monoclinic Sn$_2$Cu [C2/m, monoclinic]
functional: DFT-r2SCAN
V/N: 20.8 A^3/atom